DFT results

Within LDA, trigonal ordered In<sub>0.125</sub>Ga<sub>0.875</sub>Se<sub>0.875</sub>S<sub>0.125</sub> (space group P3m1, no. 156) is found to have an electron effective mass of 0.11 m₀. Within r2SCAN, rhombohedral MgAl<sub>2</sub>SiO<sub>6</sub> (space group R-3, no. 148) is found to have an electron effective mass of 0.40 m₀.